Calculated properties

DFT-PBEsol run on monoclinic ScAlN2 in C2/m, #12 finished: lowest optical phonon at the zone centre (negative if imaginary) = 217.4 cm⁻¹, mean electronic relative permittivity = 8.097
CHGNet 0.3.0 (machine-learned potential) run on L12 PtFe3 in Pm-3m, #221 finished: lowest optical phonon at the zone centre (negative if imaginary) = -34.16 cm⁻¹
DFT-PBEsol run on trigonal Cd2SSe in P3m1, #156, +2.25% biaxial strain in the (0001) plane finished: lowest optical phonon at the zone centre (negative if imaginary) = 38.34 cm⁻¹
DFT-PBEsol run on trigonal Mg2CdZnO4 in P3m1, #156 finished: lowest optical phonon at the zone centre (negative if imaginary) = 54.04 cm⁻¹
DFT-r2SCAN run on tetragonal platinous sulfide, +1.5% biaxial strain in the (001) plane finished: lowest optical phonon at the zone centre (negative if imaginary) = 107.8 cm⁻¹
DFT-PBE run on orthorhombic sodium tellurate(VI) (Na2TeO4) in Fddd, #70 finished: lowest optical phonon at the zone centre (negative if imaginary) = 47.66 cm⁻¹, mean electronic relative permittivity = 2.741, long-wavelength refractive index (mean over directions) = 1.656
vdW-DF2 run on antifluorite dimagnesium stannide, on the lattice of Mg2Pb finished: lowest optical phonon at the zone centre (negative if imaginary) = 132.7 cm⁻¹
PET-OMat-S (machine-learned potential) run on hexagonal TiSiC2 in P63mc, #186 finished: lowest optical phonon at the zone centre (negative if imaginary) = 87.37 cm⁻¹